Calculated properties

With r2SCAN+rVV10, we obtain for a parallel bilayer of BN midway between Ab Bc and Ab Ca stacking (biaxial strain ε = +2%, site order: bottom to top, uppercase = anion) (remark: not checked against measurements) an energy relative to Ab Bc stacking of 4.93 meV per unit cell and a vertical distance between the nearest atomic planes of adjacent layers of 3.337 angstrom.